DFT results

According to DFT-r2SCAN, HfCuGeAs (space group P4/nmm, tetragonal) has a 4p-projected electron count per Ge site in the occupied bands of 2.8, a centre of gravity of the occupied Ge 4p states with respect to the Fermi energy of -4.06 eV, a 4s-projected electron count per As site in the occupied bands of 1.5, a centre of gravity of the occupied As 4s states with respect to the Fermi energy of -12.46 eV, a 4p-projected electron count per As site in the occupied bands of 4.0 and a centre of gravity of the occupied As 4p states with respect to the Fermi energy of -4.53 eV. At the DFT-r2SCAN level, La2Si3 (space group Cmcm, orthorhombic) shows a ρλ product along the least favorable axis of 44.0 ×10⁻¹⁶ Ω m² and a spin polarisation of the current of 1 %. At the DFT-r2SCAN level, Cr2AlSi3 (space group P4mm, tetragonal) shows a volume per atom of 12.1 Å^3/atom. According to DFT-r2SCAN, Ni2TiGa (space group P63/mmc, hexagonal) has a volume-normalised absorption cross-section of a small spherical particle in water over 400–700 nm of 10 μm²/μm³ and a volume-normalised absorption cross-section of a small spherical particle in water over 700–1350 nm of 4.8 μm²/μm³.